{"formula": "the reaction CHCHCHCHCHO* → CHCHCHCHCO* + H* on Co(0001)", "xc": "optB88-vdW//rev-vdW-DF2", "remark": "the same calculation in rev-vdW-DF2 missed its lab check", "Ea from the adsorbed reactant [eV]": 0.32}
{"formula": "BH₂OC(CH₃)(CHC(CH₃)(O))* → acac* + BH₂* on Mo(321)", "case": "acac: acetylacetonate", "xc": "r2SCAN+rVV10//rev-vdW-DF2", "remark": "the same calculation in rev-vdW-DF2 missed its lab check", "Ea from the adsorbed reactant [eV]": 0.47, "apparent activation energy relative to the gas-phase reactant [eV]": -3.57}
{"formula": "H-transfer step from adsorbed SiH₂ to the Ru(101̄5) surface, SiH₂* → SiH* + H*", "xc": "optB88-vdW//rev-vdW-DF2", "remark": "the same calculation in rev-vdW-DF2 missed its lab check", "Ea from the adsorbed reactant [eV]": 0.01}
{"formula": "B-transfer step from adsorbed BN(CH₃)₂ to the W(110) surface, BN(CH₃)₂* → N(CH₃)₂* + B*", "xc": "r2SCAN+rVV10//rev-vdW-DF2", "remark": "the same calculation in rev-vdW-DF2 missed its lab check", "Ea from the adsorbed reactant [eV]": 1.37}
{"formula": "reaction Ir(EtCp)(cod)* → Ir(cyclo[CH2CH2CHCHCH2CHCHCH])(EtCp)* + H* on Al/Ir-terminated IrAl(110)", "case": "cod: 1,5-cyclooctadiene", "xc": "optB88-vdW//rev-vdW-DF2", "remark": "the same calculation in rev-vdW-DF2 missed its lab check", "Ea from the adsorbed reactant [eV]": 0.60, "apparent activation energy relative to the gas-phase reactant [eV]": -0.54}
{"formula": "surface reaction MoO₂(NH)Cl(ads) → MoO₂(HCl)N(ads) on Mo/N-terminated β-Mo₂N(001)", "xc": "r2SCAN+rVV10//rev-vdW-DF2", "remark": "the same calculation in rev-vdW-DF2 missed its lab check; the program warned about an electronic state", "Ea from the adsorbed reactant [eV]": 2.50}
{"formula": "SiCl₂OC(CH₃)(CHC(CH₃)(O))(a) → acac(a) + SiCl₂(a) on NiSi (111) with Ni/Si termination", "case": "acac: acetylacetonate", "xc": "RPBE//rev-vdW-DF2", "remark": "the surface itself rearranges", "Ea from the adsorbed reactant [eV]": 0.78}
{"formula": "rearrangement of adsorbed Ta(NH₃)F₄ to adsorbed Ta(NH₂)(HF)F₃ on the N-terminated (101̄1) surface of ε-TaN", "xc": "r2SCAN+rVV10//rev-vdW-DF2", "remark": "the same calculation in rev-vdW-DF2 missed its lab check; only an estimate, as no saddle converged", "Ea from the adsorbed reactant [eV]": 2.40}
{"formula": "Cl–H bond cleavage (HCl* → Cl* + H*) on the N-covered (9.7 atoms/nm²) Si termination of tetragonal MoSi₂(112)", "case": "1.24 nm² cell", "xc": "rev-vdW-DF2", "remark": "this method missed its lab check on clean surfaces' barriers; the surface itself rearranges; an adsorbed state may be short-lived; only a state on top of the layer, and a chemisorbed one may have been missed; the layer has a lower arrangement that the search missed; the barrier may be too high, as the path starts above the reactants' lowest state; may include a further rebuilding of the surface", "Ea from the adsorbed reactant [eV]": 0.55}
{"formula": "reaction AlH(Me-amd)* → Al(Me-amd)* + H* on Al/Co-terminated CoAl(110)", "case": "Me-amd: N,N'-dimethylacetamidinate", "xc": "optB88-vdW//rev-vdW-DF2", "remark": "the same calculation in rev-vdW-DF2 missed its lab check", "Ea from the adsorbed reactant [eV]": 0.07}
{"formula": "dissociation step *Rh(CH₂CHCH₂)(CH₂CHCH) → *Rh(CH₂CHCH₂) + *CH₂CHCH on the (211) facet of Rh", "xc": "rev-vdW-DF2", "remark": "this method missed its lab check; the saddle has no imaginary mode on a rigid slab", "Ea from the adsorbed reactant [eV]": 0.25}
{"formula": "the reaction Ta(CH2)* → Ta* + CH2* on Al-terminated Al3Ta(110)", "xc": "r2SCAN+rVV10//rev-vdW-DF2", "remark": "the same calculation in rev-vdW-DF2 missed its lab check; the saddle has no imaginary mode on a rigid slab", "Ea from the adsorbed reactant [eV]": 1.55}
{"formula": "SiClF_ad → SiF_ad + Cl_ad on TiSi₂(021) (C49 phase, Si termination, axes b > c > a)", "xc": "rev-vdW-DF2", "remark": "this method missed its lab check", "Ea from the adsorbed reactant [eV]": 0.50}
{"formula": "H-transfer step from adsorbed CHCHCHCHCHO to the Ni(111) surface, CHCHCHCHCHO* → CCHCHCHCHO* + H*", "xc": "optB88-vdW//rev-vdW-DF2", "remark": "the same calculation in rev-vdW-DF2 missed its lab check", "Ea from the adsorbed reactant [eV]": 0.66}
{"formula": "bond-breaking step that turns adsorbed Ti(CH₃)Cl₃ into adsorbed Ti(CH₂)Cl₃ plus hydrogen adatom on N/Ti-terminated TiN(100)", "xc": "rev-vdW-DF2", "remark": "this method missed its lab check", "Ea from the adsorbed reactant [eV]": 1.39, "apparent activation energy relative to the gas-phase reactant [eV]": -2.06}
{"formula": "bond-breaking step that turns adsorbed CH₂CCHCC into adsorbed CHCCHCC plus hydrogen adatom on Al/Rh-terminated RhAl(110)", "xc": "rev-vdW-DF2", "remark": "this method missed its lab check", "Ea from the adsorbed reactant [eV]": 0.59}
{"formula": "reaction Ni(CH2CHCH)* → Ni* + CH2CHCH* on Ni-terminated δ-Ni2Si(100) (axes b < a < c)", "xc": "RPBE//rev-vdW-DF2", "remark": "the saddle has no imaginary mode on a rigid slab", "Ea from the adsorbed reactant [eV]": 0.37}
{"formula": "cyclo[C(CH₂CH₃)(SiH₃)CHCHCHCH]* ⟶ cyclo[C(CH₂CH₃)(SiH₂)CHCHCHCH]* + H* on NiSi₂(111) with Si termination", "xc": "RPBE//rev-vdW-DF2", "remark": "the reactant is unbound in this method, so this means little", "Ea from the adsorbed reactant [eV]": 0.71}
{"formula": "reaction Co(CO)* → Co* + CO* on Si-terminated CoSi2(111) precovered with 2.7 Co per nm²", "case": "1.12 nm² cell", "xc": "RPBE//rev-vdW-DF2", "remark": "only an estimate, as no saddle converged", "Ea from the adsorbed reactant [eV]": 1.24, "change in transition-state energy from the clean surface, with both energies relative to the gas [eV]": -0.09}
{"formula": "the reaction Al(CH3CH(CH2)CH3)* → Al* + CH3CH(CH2)CH3* on Al-terminated θ-CuAl2(001)", "xc": "optB88-vdW//rev-vdW-DF2", "remark": "the same calculation in rev-vdW-DF2 missed its lab check; the saddle has no imaginary mode on a rigid slab", "Ea from the adsorbed reactant [eV]": 0.37}
{"formula": "the reaction IrO(CH2CHCHCH2)* → IrO* + CH2CHCHCH2* on Ir(211)", "xc": "optB88-vdW//rev-vdW-DF2", "remark": "the same calculation in rev-vdW-DF2 missed its lab check; the barrier may be far too high, as the path may not begin at the reactant's lowest pose", "Ea from the adsorbed reactant [eV]": 0.50}
{"formula": "the reaction CH2NH* → CH2* + NH* on Al-terminated RuAl(100)", "xc": "optB88-vdW//rev-vdW-DF2", "remark": "the same calculation in rev-vdW-DF2 missed its lab check", "Ea from the adsorbed reactant [eV]": 1.34, "apparent activation energy relative to the gas-phase reactant [eV]": -0.48}
{"formula": "reaction Ru(chd)(CO)* → Ru(chd)* + CO* on Ru/Si-terminated CsCl-type RuSi(110)", "case": "chd: 1,3-cyclohexadiene", "xc": "rev-vdW-DF2", "remark": "this method missed its lab check", "Ea from the adsorbed reactant [eV]": 0.64}